Computed values

Compound & Space group & System & Method & Remark & Isotropic principal value of the elastic dipole (positive if it expands the crystal) (charge +1, Fermi level at the valence band top) [eV] \\
\hline
zincblende ZnS & F-43m, cubic & Li in an interstitial position ($\mathrm{Li_{i}}$), in the lowest form on its migration path & r²SCAN & not checked against measurements & 5.5 \\